Calculated properties

Within r²SCAN+rVV10, a cluster of 3 tin atoms on an octahedrally coordinated (1T) HfS2 monolayer (energetically preferred 3D or upright adsorption geometry) is found to have a shortest Sn-Sn distance within the cluster of 2.68 Å, a shortest distance to a surface S atom of 2.73 Å, a net Bader charge on the cluster of 0.55 e, a net Hirshfeld spin moment on the cluster of 0.0 μB and an adhesion energy against the free cluster frozen in this shape (positive if bound) of 1.08 eV.
tin cluster (n = 5) on a bare TaC(100) substrate (lowest-energy 2D structure, lying flat) was studied in r²SCAN+rVV10, where its shortest Sn-Sn distance within the cluster equals 3.20 Å, its shortest distance to a surface C atom equals 2.25 Å, its net Bader charge on the cluster equals 0.83 e, its net Hirshfeld spin moment on the cluster equals 0.0 μB and its adhesion energy against the free cluster frozen in this shape (positive if bound) equals 10.38 eV.
SiO2(101)-supported Sn_6 (α-cristobalite phase, 2.4 –OSiMe3 and 2.4 –OH per nm² of surface) (energetically preferred 3D or upright adsorption geometry) was studied in r²SCAN+rVV10 (remark: may include a change of the surface itself), where its shortest Sn-Sn distance within the cluster equals 2.86 Å, its shortest distance to a surface H atom equals 3.13 Å, its net Bader charge on the cluster equals 0.10 e, its net Hirshfeld spin moment on the cluster equals 0.0 μB and its adhesion energy against the free cluster frozen in this shape (positive if bound) equals 0.49 eV.